Simulation summary

CuMoO₄ (copper molybdate) [Cmcm] was studied in r2SCAN+U, where its energy above the ground-state hull equals 43 meV per atom and its density ρ equals 4.82 g cm⁻³.
Within r²SCAN, La(SO4)Cl [P21/c] is found to have a modulus of rigidity of 24.8 GPa, a Young modulus of 64.4 GPa, a lateral contraction ratio ν of 0.30, a density ρ of 4.09 g cm⁻³, a bulk modulus (K) of 52.4 GPa and an elastic anisotropy index Aᵁ of 0.27.
C8H5NO3 [P21/c] was studied in r2SCAN+rVV10, where its density-of-states mass of conduction electrons equals 8.3 m_e, its Nc at room temperature equals 6e+20 cm⁻³, its energy distance from the lowest conduction band to the next equals 0.00 eV, its hole eff. mass equals 5.4 m_e, its hole density-of-states effective mass equals 6.3 m_e and its effective DOS Nv (T = 300 K) equals 3.9e+20 cm⁻³.
Within r²SCAN, TmCoGe [Pnma] is found to have an E_form of -0.7 eV per atom.